Q: What does a learned potential, on a structure that the potential relaxed and DFT didn't give for Ba2Zn3Ge9 in #230?
A: The volume after relaxation with a machine-learning interatomic potential instead of DFT is 24.27 Å³ per atom, the E_f (MLIP energy and geometry, not DFT-relaxed) is -0.143 eV/atom and the energy relative to competing phases from a machine-learning potential, on a geometry optimized with the potential but not with DFT is 158 meV per atom.

Q: What does a learned potential, on a structure that the potential relaxed and DFT didn't give for Sr2VSb3O12 in #3?
A: The volume after relaxation with a machine-learning interatomic potential instead of DFT is 13.83 Å³ per atom, the E_f (MLIP energy and geometry, not DFT-relaxed) is -2.265 eV/atom and the energy relative to competing phases from a machine-learning potential, on a geometry optimized with the potential but not with DFT is 58 meV per atom.

Task: estimate the a learned potential, on a structure that the potential relaxed and DFT didn't result for LiRuF4 in #13.
Answer: volume after relaxation with a machine-learning interatomic potential instead of DFT 10.84 Å³ per atom, E_f (MLIP energy and geometry, not DFT-relaxed) -2.178 eV/atom and energy relative to competing phases from a machine-learning potential, on a geometry optimized with the potential but not with DFT 29 meV per atom

Q: What does a learned potential, on a structure that the potential relaxed and DFT didn't give for Li2SrVN3 in #12?
A: The volume after relaxation with a machine-learning interatomic potential instead of DFT is 13.62 Å³ per atom, the E_f (MLIP energy and geometry, not DFT-relaxed) is -0.889 eV/atom and the energy relative to competing phases from a machine-learning potential, on a geometry optimized with the potential but not with DFT is 110 meV per atom.